r2SCAN meta-GGA run on ScCo2Sr2N3 [Cmc2_1, #36] finished: density = 4.74 g/cm3, decomposition energy ΔE_d (compound minus competing phases) = 115 meV per atom, energy of cohesion = 4.81 eV/atom
r2SCAN meta-GGA run on Sc5Gd3O12 [Ia-3d, #230] finished: density = 5.54 g/cm3, decomposition energy ΔE_d (compound minus competing phases) = 91 meV per atom, energy of cohesion = 7.04 eV/atom
r2SCAN+rVV10 run on VHBr [Pmmn, #59] finished: density = 4.36 g/cm3, decomposition energy ΔE_d (compound minus competing phases) = 193 meV per atom, energy of cohesion = 3.51 eV/atom
r2SCAN+rVV10 run on MoAu2S4 [P-1, #2] finished: density = 7.11 g/cm3, decomposition energy ΔE_d (compound minus competing phases) = 46 meV per atom, energy of cohesion = 4.14 eV/atom
r2SCAN meta-GGA run on Co4CuC4 [P-3m1] finished: density = 6.24 g/cm3, decomposition energy ΔE_d (compound minus competing phases) = 26 meV per atom, energy of cohesion = 5.89 eV/atom, D(E_F) = 0.32 per eV per atom
r2SCAN meta-GGA run on AlMo3N5 [Cmcm] finished: density = 7.05 g/cm3, decomposition energy ΔE_d (compound minus competing phases) = 48 meV per atom, energy of cohesion = 5.69 eV/atom, D(E_F) = 0.07 per eV per atom
r2SCAN+rVV10 run on HfZn3PN5 [Cc, #9] finished: density = 6.90 g/cm3, decomposition energy ΔE_d (compound minus competing phases) = 102 meV per atom, energy of cohesion = 4.68 eV/atom
r2SCAN+rVV10 run on ScLaC2 [P4_2/mmc, #131] finished: density = 5.03 g/cm3, decomposition energy ΔE_d (compound minus competing phases) = 229 meV per atom, energy of cohesion = 6.20 eV/atom, D(E_F) = 0.51 per eV per atom
r2SCAN+U run on CoAgCaF6 [Pmmm, #47] finished: density = 3.79 g/cm3, decomposition energy ΔE_d (compound minus competing phases) = 107 meV per atom
r2SCAN meta-GGA run on Pd9Te [P4/nmm, #129] finished: density = 11.53 g/cm3, decomposition energy ΔE_d (compound minus competing phases) = 46 meV per atom, energy of cohesion = 4.00 eV/atom, D(E_F) = 1.09 per eV per atom
r2SCAN meta-GGA run on Sn3Ba3N4 [C2/m, #12] finished: density = 5.74 g/cm3, decomposition energy ΔE_d (compound minus competing phases) = 156 meV per atom, energy of cohesion = 3.97 eV/atom, D(E_F) = 0.05 per eV per atom
r2SCAN+rVV10 run on ZnSbCl7 [C2, #5] finished: density = 3.18 g/cm3, decomposition energy ΔE_d (compound minus competing phases) = 19 meV per atom, energy of cohesion = 2.58 eV/atom
r2SCAN+rVV10 run on W2O2I3 [C2/m], no spin finished: density = 7.02 g/cm3, energy of cohesion = 4.72 eV/atom, D(E_F) = 0.377 per eV per atom
r2SCAN meta-GGA run on RhBa3As3 [F-43m, #216] finished: density = 5.04 g/cm3, decomposition energy ΔE_d (compound minus competing phases) = 222 meV per atom, energy of cohesion = 3.86 eV/atom, D(E_F) = 0.45 per eV per atom
r2SCAN meta-GGA run on zinc oxide [I-43m, #217] finished: density = 4.55 g/cm3, decomposition energy ΔE_d (compound minus competing phases) = 153 meV per atom, energy of cohesion = 3.61 eV/atom; vs experimental value: ZnO (P63mc): cohesive energy 174 kcal/mol (four-coordinate structure); ZnO (zincite, P63mc): density 5.675 g/cm³ (298 K, theoretical, from X-ray diffraction)
r2SCAN+rVV10 run on Hf4S5 [Cm, #8] finished: density = 8.78 g/cm3, decomposition energy ΔE_d (compound minus competing phases) = 68 meV per atom, energy of cohesion = 6.38 eV/atom, D(E_F) = 0.22 per eV per atom